Computed values

SiO2 on a 4H-SiC(11-20) substrate, O vacancy (charge +2; 2.0 Å into the amorphous SiO2 from the interface; nearest its centre are O at 1.4 Å, Si at 1.8 Å and Si at 2.3 Å) in a stack by PBEsol on HSE06 geometries (remark: atoms' shifts narrowly missed their lab check; one small model of the interface; atoms move off their sites) → initial-state Si 2p XPS shift produced by the defect at a single atomic site 2.9 Å from its center 2.08 eV, initial-state O 1s XPS shift produced by the defect at a single atomic site 3.0 Å from its center 1.71 eV, initial-state Si 2p XPS shift produced by the defect at a single atomic site 3.3 Å from its center 1.42 eV, initial-state O 1s XPS shift produced by the defect at a single atomic site 3.5 Å from its center 0.74 eV, initial-state ΔBE(O 1s) due to the defect (single atom, lower ΔBE of 2 site types 3.6 Å from defect center) 1.45 eV, defect-induced initial-state O 1s binding-energy shift for one atom 3.6 Å from the defect center (higher-valued of 2 site types at that distance) 3.58 eV
HfO2/SiO2 gate stack on Si0.75Ge0.25(001) biaxially strained to Si, Si vacancy with added 2 H (charge 0; 2.5 Å into the Si0.75Ge0.25 from the Si0.75Ge0.25/SiO2 interface at the channel's upper face; nearest its centre are H at 0.9 Å, H at 0.9 Å and Si at 2.3 Å) in a stack by PBEsol on HSE06 geometries (remark: atoms' shifts narrowly missed their lab check; one small model of the interface; the alloy is an ordered stand-in) → initial-state Si 2p XPS shift produced by the defect at a single atomic site 3.8 Å from its center 0.22 eV, initial-state Si 2p XPS shift produced by the defect at a single atomic site 3.9 Å from its center -0.11 eV, mean initial-state Ge 2p core-level shift (CLS) in binding energy due to the defect for 2 atoms at 3.9 Å from its centre -0.04 eV, initial-state Si 2p XPS shift produced by the defect at a single atomic site 4.1 Å from its center -0.14 eV, initial-state O 1s XPS shift produced by the defect at a single atomic site 4.2 Å from its center -0.01 eV, mean initial-state Ge 2p core-level shift (CLS) in binding energy due to the defect for 2 atoms at 4.3 Å from its centre -0.03 eV